Task: estimate the r²SCAN result for the magnesium oxide(110) surface (space group Fm-3m, No. 225) (16.3 Å slab cut with a step profile, in-plane cell lengths 4.20 and 5.93 Å, Mg lying 1.46 Å inward of the outermost atom).
Answer: Bader effective charge Q 1.66 e and shortest Mg-O interatomic distance 2.02 angstrom

Q: What does r²SCAN give for the barium fluoride(110) surface (space group Fm-3m, No. 225) (fluorite-type structure, 15.3 Å slab, with a stepped cut in a cell of 4.38 × 12.39 Å, for the Ba atom 0.08 Å below the outermost atom)?
A: The Bader effective charge Q is 1.71 e and the shortest Ba-F interatomic distance is 2.543 angstrom.

Q: What does r²SCAN give for the (100) surface of Si (space group Fd-3m) (19.0 Å slab, cut between atomic planes 1.36 Å apart, reconstructed in a cell of 7.69 × 7.69 Å, for the outermost Si atom)?
A: The Bader effective charge Q is 0.35 e and the d_min(Si-Si) is 2.332 angstrom.